Computed values

According to r2SCAN+rVV10, the reaction O-H* + Ti(OMe)4 → O-Ti(OMe)3* + MeOH (first ligand exchange) on hydroxylated α-Al$_{2}$O$_{3}$(0001) (15.3 bridging OH nm⁻²) (slab area 1.37 nm² per cell) (remark: charges from the smooth valence density) has a q$_{Bader}$(reacting H) at the TS of 0.65 e and a q$_{Bader}$(reacting Ti) at the TS of 2.28 e. According to r2SCAN+rVV10, the reaction O-H* + Co(acac)2 → O-Co(acac)* + Hacac (first ligand exchange) on α-cristobalite SiO2(101) with 4.9 single silanols per nm² (1.63 nm² cell) has a net Bader charge of the reacting H atom at the saddle point of 0.65 e and a net Bader charge of the reacting Co atom at the saddle point of 1.44 e. According to r2SCAN+rVV10, the reaction O-H* + LaCp3 → O-La(C5H5)2* + CpH (first ligand exchange) on La$_{2}$O$_{3}$ (0001) (hexagonal, hydroxylated, 10.0 OH/nm²) (periodic surface cell, 1.20 nm²) has a net Bader charge of the reacting H atom at the saddle point of 0.37 e and a net Bader charge of the reacting La atom at the saddle point of 2.04 e. According to r2SCAN+rVV10, the reaction O-H* + MoCl5 → O-MoCl4* + HCl (first ligand exchange) on hydroxylated m-HfO$_{2}$(-111) with 2.3 terminal and 2.3 bridging OH groups per nm² (periodic surface cell, 1.31 nm²) has a net Bader charge of the reacting H atom at the saddle point of 0.52 e, a net Bader charge of the reacting Mo atom at the saddle point of 2.24 e and a net Bader charge of the reacting Cl atom at the saddle point of -0.53 e.